DFT results

the [Cd(C4H4O6)(OH)(H2O)2]⁻ anion in water (octahedral, singlet, ligand bound by 2 alcohol OH and 1 carboxyl O, protonated at coordinated alcohol O ×2; ligand, in any protonation state: L-tartrate) was studied in B3LYP-D4/C-PCM with 12 explicit outer waters, where its average bond distance between Cd and the carboxyl O of the ligand equals 2.349 angstrom, its average cadmium–alcohol OH bond length equals 2.423 angstrom, its mean bond length ⟨Cd–OH⟩ equals 2.178 angstrom, its mean bond length ⟨Cd–Ow⟩ equals 2.361 angstrom, its number of solute–outer water hydrogen bonds with the solute as donor equals 5 and its number of solute–outer water hydrogen bonds with the solute as acceptor equals 8.